{"compound": "Cs3BiAs2F18", "space_group": "P-3", "method": "PBEsol+D3(BJ)", "remark": "doubtful: it includes the strain energy of another functional's geometry", "energy of mixing from CsAsF6 and CsBiF6 in the R-3 structure [meV/atom]": 4.227}